We ran LDA on tetragonal AuAlSiSe4 [I-4] and found that its volume is 22.7 Å³ per atom.
When orthorhombic AgS2TaO7 [Cmcm] is calculated with GW (G0W0@PBE), the calculated band gap is 4.37 eV.
We ran WC on tetragonal TiMn2In [P4/mmm] (remark: doubtful) and found that its volume is 14.4 Å³ per atom.
We ran rev-vdW-DF2 on rhombohedral TiSeHBr [R3m] and found that its volume is 16.7 Å³ per atom.
When rhombohedral GdOH [R-3m] (+1.5% (0001) biaxial strain) is calculated with PBEsol, the volume is 13.2 Å³ per atom.
When tetragonal Lu2FeIn [P4/mmm] (constrained to the Sc2FeIn lattice) is calculated with PBEsol+DMFT, the largest lasting moment of a d shell in the paramagnet is 0.226 μB, the largest instantaneous moment of a d shell is 1.656 μB and the mass enhancement of the quasiparticles is 1.235.
We ran DD-RSH-CAM on tetragonal Ca2SnO4 [I4/mmm] and found that its calculated band gap is 5.95 eV. Measurements on Ca2SnO4 (Pbam) find a band gap of 5.05 eV.
When monoclinic LiAuH2S2 [Pm] is calculated with PBE0, the calculated smallest direct gap is 2.291 eV.
When orthorhombic PbS [Cmcm] is calculated with rVV10, the calculated band gap is 1.04 eV. Experimentally, PbS (Fm-3m) has a band gap of 0.41 eV (bulk).
When Zr2N2O [C2/m] (+3% biaxial strain in the (100) plane, other dimensions held) is calculated with PBEsol, the energy relative to the unstrained cell is 33.16 meV/atom and the mean in-plane stress, positive in tension is 13.72 GPa.
We ran r²SCAN on Co3AuSn2 [P-3m1] (spins ferromagnetic) (remark: doubtful: it includes the strain energy of another functional's geometry) and found that its energy of formation is 0.20 eV per atom.
We ran HSE12s on monoclinic Sc2O3 and found that its calculated smallest direct gap is 5.965 eV. In experiments on Sc2O3 (Ia-3), the band gap is 5.9 eV (single crystal).